harmonic transition-state theory on rev-vdW-DF2 run on dissociation step *MoO(CH3)Cl → *MoOCl + *CH3 on the (110) facet of Mo (remark: this method missed its lab check on barriers; an earlier saddle may be higher) finished: log10 of the forward rate constant in s⁻¹ (200 °C) = 12.1, log10 of the forward rate constant in s⁻¹ (300 °C) = 12.2, log10 of the forward rate constant in s⁻¹ (400 °C) = 12.2, log10 of the backward rate constant in s⁻¹ (300 °C, per site at unit coverages) = 6.6
r2SCAN+rVV10 run on hydroxylated MgO(111), with 13.1 bridging OH per nm², reaction OH* + EtSH → SEt* + H2O (surface group's replacement), 0.91 nm² cell (remark: not checked against measurements; the product isn't quite the equation's) finished: reaction energy (from the separated reactants to the separated products) = 0.82 eV
r2SCAN run on Cl_O in amorphous In-Ga-Zn-O (In:Ga:Zn = 1:3:2), charge +1, as a chloride ion, with Cl bonded to Ga at 2.25 Å, Zn at 2.46 Å, Zn at 2.70 Å (remark: a learned potential made the glass) finished: highest harmonic wavenumber of the defect's atoms, with the host held = 308 cm-1, Bader charge of that Cl = -0.63 e
rev-vdW-DF2 run on O3 adsorbed on bare TiN(100), coverage 0.86 per nm², intact (remark: the same calculation in r2SCAN+rVV10 missed its lab check; at best metastable, as a reacted form is lower in r2SCAN+rVV10) finished: adsorption energy (negative if bound) = -4.36 eV
r2SCAN run on amorphous InGaZnO4 of low density (4.75 g/cm³), In atom (neighbours O at 2.11, 2.11, 2.12 and 2.13 Å; H at 1.89 Å; nearest metal Zn at 3.09 Å; 1.89 Å from the defect) at an O vacancy holding one H (charge 0; as H on metal; the missing O was bonded to 2 In and 1 Ga; nearest metals Ga at 1.7 Å, In at 1.9 Å, Ga at 3.3 Å, In at 3.4 Å and Zn at 3.7 Å) (remark: a learned potential made the glass; this form is never the stable one in HSE06) finished: net s spin on the atom (in its PAW sphere) = 0.004 electrons, net p spin on the atom (in its PAW sphere) = 0.003 electrons, net d spin on the atom (in its PAW sphere) = 0.001 electrons
r2SCAN+rVV10 + harmonic transition-state theory on rescaled r2SCAN geometries and vibrations run on TaN (space group P-62m), O migration by the interstitial mechanism, on the way O takes a site of N and pushes that atom out, in the fastest direction, along [001] (remark: not checked against measurements; a lower path may have been missed) finished: log10 of the diffusivity in m²/s (100 °C) = -73.2, log10 of the diffusivity in m²/s (400 °C) = -42.9, log10 of the diffusivity in m²/s (800 °C) = -28.8, activation energy of diffusion (Arrhenius slope at 400 °C) = 5.04 eV, log10 of the diffusion prefactor D0 in m²/s (400 °C) = -5.2
r2SCAN+rVV10 run on P-doped amorphous SiO2 (PSG) with eight Si atoms for every P atom (simulation cell Si32P4O74), one Ne atom, at one supercell's bottleneck, ringed by 9 Si, 1 P and 10 O atoms and centred 2.15 Å from the nearest atom of the empty host, with a closest Ne–O contact of 2.46 Å (remark: not checked against measurements; the glass is a bond-switching model) finished: barrier to permeation (highest point of the easiest path through the glass, relative to the free gas) = 0.26 eV, barrier to diffusion (highest point of the easiest path through the glass, relative to the lowest site) = 0.42 eV, zero-point correction to the barrier to permeation = 0.02 eV
r2SCAN+rVV10 run on cluster of 2 ruthenium atoms on the (100) face of silicon (2×1 reconstruction), with one NH2 and one H coadsorbed on every dimer and all NH2 lined up on one side of the row, energetically lowest form found, including reactive binding to the surface (remark: this method missed its lab check; an atom lies within the surface; it reacts with the surface, and a lower structure may well be missing) finished: energy per atom relative to the bulk metal = 1.60 eV, binding energy per atom against free atoms (positive if bound) = 5.07 eV
PBE0-D3(BJ)//ωB97X-D3(BJ) run on ion-pair production in the gas phase (e + InI2 → InI⁺ + I⁻ + e) (remark: not checked against measurements) finished: thermochemical threshold energy at 0 K = 6.85 eV
RPBE//r2SCAN+rVV10 run on β-ZrF4(100), reaction Zr* + F* + SiCl4(g) → ZrCl* + SiFCl3(g) at a top Zr atom (originally bonded to 6 F), 1.54 nm² cell (remark: not checked against measurements) finished: reaction energy of the ligand's uptake = -0.08 eV
LAK on r2SCAN geometries run on amorphous In-Ga-Zn-O (In:Ga:Zn = 2:2:1), In atom (bonded to 5 O; 3.04 Å from the defect) at interstitial H (charge +1; as a hydroxyl; nearest metals Ga at 2.5 Å, Zn at 2.6 Å, In at 2.8 Å, In at 2.8 Å and In at 3.0 Å) (remark: such values missed their lab check, which had only other elements; a learned potential made the glass; the sign means little, as η is near 1) finished: quadrupole coupling C_Q of ¹¹⁵In = -110 MHz
r2SCAN run on amorphous In-Ga-Zn-O (In:Ga:Zn = 3:2:1), In atom (bonded to 5 O; to 6 O without the defect; 2.44 Å from the defect) at an O vacancy (charge +2; the missing O was bonded to 2 In and 2 Ga; nearest metals In at 2.2 Å, Ga at 2.2 Å, Ga at 2.3 Å, In at 2.4 Å and In at 3.0 Å) (remark: not checked against measurements; a learned potential made the glass; includes a lasting rearrangement of the glass; without the cell's charged background, about 0.2 eV higher per unit of positive charge; with the core hole its sign may differ) finished: initial-state In 1s binding-energy shift (relative to its element's mean in the defect-free film) = 0.16 eV, initial-state In 1s binding-energy shift (relative to the same atom without the defect) = 0.01 eV
ωB97M-V//ωB97X-D3(BJ) run on gaseous Ge(OH)(dmap), name: (1-dimethylamino-2-propoxo)(hydroxo)germanium (remark: the ion is at best metastable) finished: Ge 4p share of the extra electron's orbital in the rearranged anion = 86 %, O 2p share of the extra electron's orbital in the rearranged anion = 9 %, share of the extra electron's orbital in the rearranged anion that lies outside the free atoms' occupied shells = 4 %, root-mean-square radius of the extra electron's orbital in the rearranged anion = 2.2 Å
ωB97M-V//ωB97X-D3(BJ) run on gas-phase dissociation GaCl2(OSiMe3)⁺ → GaCl(OSiMe3)⁺ (rearranged) + Cl (remark: not checked against measurements) finished: dissociation energy at 0 K = 0.90 eV
rev-vdW-DF2 on r2SCAN+rVV10 geometries run on p-OSG (SiCOH) with 2 CH3 per 3 Si (cell composition Si27C18O45H54), one triplet O2 molecule, lowest-energy site in one cell, centered 2.89 Å from the nearest atom of the pristine glass, shortest contact O–H 2.77 Å (remark: not checked against measurements; the glass is a bond-switching model; the search can miss sites where the gas takes an electron or reacts) finished: solution energy (from the free gas, negative if bound) = -0.20 eV
PBE0-D3(BJ)//ωB97X-D3(BJ) run on the gas-phase dissociative electron attachment e⁻ + Fe(iPr-amd) → Fe + iPr-amd⁻, iPr-amd: N,N'-diisopropylacetamidinato (remark: not checked against measurements; a ground state's spin is unsure) finished: thermochemical threshold energy at 0 K = 1.15 eV
HSE06 run on β-Si3N4, Zn atom occupying a Si lattice site, total magnetization (μB): 2 for q = 0, 1 for q = -1 finished: transition level above valence band (0/-1) = 0.65 eV, transition level below conduction band (0/-1) = 5.11 eV
r2SCAN run on Hf0.5Zr0.5O2 (polar orthorhombic Pca2₁) doped with Sm on 6.25% of the cation sublattice and charge-balanced by vacancies on 1.56% of O sites, fully relaxed, single Hf15Zr15Sm2O63 SQS (remark: not checked against measurements; 4f levels left out) finished: computed band gap (counting any defect levels) = 3.85 eV
HISS + one-dimensional multiphonon theory with HSE06 coupling run on HfO2 (space group Pca21), Ti on Hf's site, net spin 0 μB at charge 0 and 1 μB at charge -1 (remark: depends on where the coupling is taken; such values missed their lab check badly, and real capture can be far faster) finished: direct multiphonon capture cross-section at 300 K (electron capture at charge 0) = 2.4e-20 cm²
PBEsol run on gadolinium- and germanium-doped Pca2_1 ZrO2 with the two dopants on 6.25% and 3.12% of the cation sites respectively and 1.56% of the O sites vacant for charge compensation, stress-free, one Zr29Gd2GeO63 SQS, monodomain, 1 = long axis, 3 = polarization direction with fluorite as the nonpolar reference (remark: not checked against measurements; functionals disagree widely) finished: piezoelectric constant e33 = -1.16 C/m²
PBEsol + transition-state theory with r2SCAN vibrations run on adsorbed atomic Ta on Si/Ta-terminated TaSi2(11-20) (C40 structure), most stable termination, unreconstructed (remark: the same calculation in r2SCAN missed its lab check on pure metals' adatoms; a lower path may exist; this ideal face wouldn't be stable in equilibrium) finished: log10 of the defect's own diffusion coefficient in cm²/s at 300 °C (across [001]) = -27.1, log10 of the surface mass-transport diffusivity δD in cm³/s at 100 °C (across [001], stoichiometric crystal) = -62.7, log10 of the surface mass-transport diffusivity δD in cm³/s at 300 °C (across [001], stoichiometric crystal) = -43.9, log10 of the surface mass-transport diffusivity δD in cm³/s at 400 °C (across [001], stoichiometric crystal) = -38.7
ωB97X-D3(BJ) run on gaseous IrOF2, name: difluorooxoiridium finished: Ir-O distance = 1.653 Å, Ir-F distance (center to ligand) = 1.849 Å, F-Ir-F angle = 118 degrees, F-Ir-O angle = 121 degrees
binary-encounter-Bethe (BEB) theory on Hartree-Fock orbitals with an ωB97M-V threshold run on gaseous Sn(SH)2, name: bis(sulfanyl)tin (remark: not checked against measurements) finished: total electron-impact ionization cross section at 70 eV = 12.2 Å², total electron-impact ionization cross section at 100 eV = 11.2 Å², total electron-impact ionization cross section at 200 eV = 8.16 Å², total electron-impact ionization cross section at 500 eV = 4.48 Å², total electron-impact ionization cross section at 1000 eV = 2.64 Å²
LDA run on ZrO2 (polar orthorhombic Pca2₁) doped with Mg on 9.38% of the cation sublattice and charge-balanced by vacancies on 4.69% of O sites, stress-free, one Zr29Mg3O61 SQS, monodomain, 1 = long axis, 3 = polarization direction with fluorite as the nonpolar reference (remark: not checked against measurements; a more distorted form of the stress-free polar phase is lower) finished: piezoelectric constant e31 = 2.44 C/m², piezoelectric constant e32 = -0.97 C/m², piezoelectric constant e15 = 0.35 C/m², piezoelectric constant e24 = 1.25 C/m²
PBE0-D3(BJ) run on gaseous YCl2(NEt2) finished: dipole moment = 4.34 D, HOMO energy = -6.37 eV, computed HOMO-LUMO gap = 4.58 eV, zero-point energy = 365.8 kJ/mol, standard entropy at 298 K = 469 J/(mol K), harmonic wavenumber of the strongest infrared band = 2963 cm-1
r2SCAN+rVV10 run on organosilicate glass (SiCOH) with CH3/Si = 1 (Si22C22O33H66 model), reaction Si-CH3 + H2O → Si-OH + CH4 of one molecule with one Si-CH3 bond, one representative site, d(Si–C) = 1.84 Å, attacked Si bound to 3 O + 1 C, leaving C to 3 H + 1 Si, ∠Si–C–X = 109°, 112°, 112° (remark: not checked against measurements; the glass is a bond-switching model) finished: energy of the molecule beside the bond before it reacts (relative to the free gas and the empty glass) = -0.30 eV
ωB97M-V/C-PCM//B3LYP-D4 run on the aqueous cleavage of the Si-N bond of SiF3-N(SiH3)2 (a cluster model of silicon nitride) by HO2⁻ (keeping its O-O bond), 3 further explicit waters, etchant at 1 mol/L, associative path (remark: this method missed its lab check; no saddle was found, so a constrained structure stands in for it; in ωB97M-V/SMD it lies below a neighboring minimum, so is no barrier from that side) finished: Gibbs energy of the first transition state relative to the separated reactants (Si-O forms, 25 °C) = 25.3 kJ/mol
RPBE run on diffusion of the Ti vacancy along the coincidence interface of C54 TiSi2(001) with bcc Ta(110), matched at 6:15 surface cells, rotated by 10.7°, Ta strained by 1.6% and 0.2%, with a the shortest axis and c the longest (remark: the same calculation in r2SCAN missed its lab check; an idealized interface) finished: segregation energy from the same defect in bulk TiSi2 (negative if bound) = -2.16 eV
PBE0-D3(BJ) on r2SCAN+rVV10 geometries run on MgAl2O4 in non-crystalline form, reaction Mg-O + H2O → Mg-OH + H-O of one molecule with one Mg-O bond, one Mg–O bond (1.97 Å, chosen for a low saddle-point energy), Mg under attack 5-fold coordinated by O, leaving O shared by 1 Al and 2 Mg at 94° and 137° to the bond (remark: a learned potential made the glass) finished: computed gap of the cell at Γ (before the molecule comes) = 5.84 eV
LAK on r2SCAN geometries run on amorphous Ga-Zn oxide (Ga:Zn = 1:1), Ga atom (neighbours O at 1.82, 1.83, 1.88 and 1.91 Å; nearest metal Zn at 3.03 Å; 4.11 Å from the defect) at an O vacancy holding one H (charge 0; as H on metal; the missing O was bonded to 1 Ga and 3 Zn; nearest metals Zn at 2.0 Å, Zn at 2.0 Å, Ga at 2.0 Å, Zn at 2.1 Å and Zn at 3.6 Å) (remark: not checked against measurements; a learned potential made the glass; the isotropic part lacks core polarization; this form is never the stable one in HSE06) finished: isotropic ⁶⁹Ga hyperfine coupling = 66.0 MHz, principal ⁶⁹Ga hyperfine value (smallest in size) = 61.2 MHz, principal ⁶⁹Ga hyperfine value (middle in size) = 61.8 MHz, principal ⁶⁹Ga hyperfine value (largest in size) = 75.0 MHz
r2SCAN+rVV10 run on rocksalt-structured MgO/BeO superlattice with (001) interfaces, 3/1 stacking of cation planes, fully relaxed cell, P21 symmetry, pseudocubic setting a ≤ b (remark: this method missed its lab check; functionals give different space groups) finished: soft-mode frequency along a = 420 cm-1, soft-mode frequency along b = 409 cm-1, soft-mode frequency along c = 256 cm-1, soft-mode share of the ionic permittivity along a = 0.44, soft-mode share of the ionic permittivity along b = 0.51, soft-mode share of the ionic permittivity along c = 0.28
r2SCAN run on N on O's site in amorphous In-Ga-Zn oxide (In:Ga:Zn = 3:1:2), at an O site originally bonded to Ga at 1.95 Å, In at 2.08 Å, In at 2.19 Å, In at 2.27 Å (remark: a learned potential made the glass; not checked against measurements, and a related check on crystals missed; a single hole may be bound too weakly; one site in one model) finished: effective correlation energy U = -0.61 eV